Simulation summary

compound & symmetry & functional & result \\
\hline
GdFe3(BO3)4 & R32 & r2SCAN+U & convex hull distance ΔE$_{hull}$ 10 meV per atom; density 4.62 g cm⁻³ \\
Sc$_2$RuIn$_3$ intermetallic & P6$_3$/mmc & DFT (r2SCAN) & scandium site moment 0.24 μ_B; ruthenium site moment -0.11 μ_B \\
HfZnGaAl intermetallic & Pmmm & DFT (r2SCAN) & 400–700 nm absorption cross section per volume of a sphere in water in the small-particle limit 9.6 μm²/μm³; 700–1350 nm absorption cross section per volume of a sphere in water in the small-particle limit 7.2 μm²/μm³ \\
Tl$_2$MnZr$_2$Te$_6$ (thallium manganese zirconium telluride) & C2/m & r2SCAN+rVV10 & electric field gradient V$_{zz}$ at Zr -2.30 ×10²¹ V/m²; asymmetry parameter of the electric field gradient at Zr 0.23; size of the Zr NMR quadrupolar coupling C$_Q$ 9.78 MHz; highest nuclear quadrupole resonance frequency of zirconium 2.91 MHz \\
LaPmO$_2$Cl$_2$ & P4mm & r2SCAN shifted to the HSE06 gap & refractive index perpendicular to the c axis at 589 nm 2.01; index of refraction along c at a wavelength of 589 nm 1.98 \\
MnO(PO4) & C2/c & r2SCAN+U & Mn 3d orbital occupancy per atom 4.7; barycentre of the filled part of the Mn 3d band referenced to the valence band edge E$_v$ -4.29 eV; P 3p orbital occupancy per atom 1.0; barycentre of the filled part of the P 3p band referenced to the valence band edge E$_v$ -5.05 eV; O 2p orbital occupancy per atom 4.9; barycentre of the filled part of the O 2p band referenced to the valence band edge E$_v$ -2.96 eV \\
C$_9$H$_{14}$N$_3$O$_{10}$S$_3$Tb & P$\bar{1}$ & r2SCAN+rVV10 & effective electron mass at 21° to the [1$\bar{1}$0] direction 9.3 m_e; effective electron mass at 19° to the [110] direction 11 m_e; m$_e$* (10° from c*) 21 m_e \\
SrRhPb intermetallic & C2/m & DFT (r2SCAN) & shortest Rh–Pb bond length 2.69 Å; shortest Sr–Rh bond length 2.91 Å \\
HfTiFeRu intermetallic & P4mm & DFT (r2SCAN) & ΔE$_f$ -0.5 eV per atom \\
La4Sb2AsP & P2/m & r2SCAN+rVV10 & La 5d orbital occupancy per atom 1.9; La 4f orbital occupancy per atom 0.2; centre of gravity of the occupied La 4f states with respect to the Fermi energy -1.22 eV; Sb 5s orbital occupancy per atom 1.5; centre of gravity of the occupied Sb 5s states with respect to the Fermi energy -8.30 eV; Sb 5p orbital occupancy per atom 3.8 \\
Sc$_3$Al$_5$O$_{12}$ (scandium aluminum oxide) & Ia$\bar{3}$d & DFT (r2SCAN) & V/N 10 Å³/atom \\
ZrTa$_2$Ru$_3$ intermetallic & P4/mmm & DFT (r2SCAN) & average partial charge on zirconium by Bader partitioning 1.43 e; average partial charge on tantalum by Bader partitioning 1.27 e; average partial charge on ruthenium by Bader partitioning -1.33 e \\